Simulation summary

Within r²SCAN, orthorhombic Co1 Sc1 Si1 Zr1 in Amm2 is found to have an average volume per atom of 17.4 Å³ per atom. Within r²SCAN, monoclinic Na1 O5 Si1 V1 in C2/c is found to have an average volume per atom of 10.6 Å³ per atom. Within r²SCAN, orthorhombic As1 Co3 Fe3 P2 in Imm2 is found to have an average volume per atom of 13.0 Å³ per atom. cubic Pd2 Tb1 Zn1 in Fm-3m was studied in GGA-PBE, where its average volume per atom equals 18.3 Å³ per atom. Within r²SCAN, BaPt2Ga in P63/mmc is found to have an average volume per atom of 23.8 Å³ per atom. monoclinic Li2 Mn3 O2 Se2 in P2<sub>1</sub>/m was studied in r²SCAN, where its average volume per atom equals 14.8 Å³ per atom. Within r²SCAN+rVV10, tetragonal Se1 Ta1 Zr1 in P4/nmm is found to have an average volume per atom of 20.1 Å³ per atom. Within GGA-PBE, orthorhombic Al1 K1 S1 Se1 in I2<sub>1</sub>2<sub>1</sub>2<sub>1</sub> is found to have an average volume per atom of 27.8 Å³ per atom.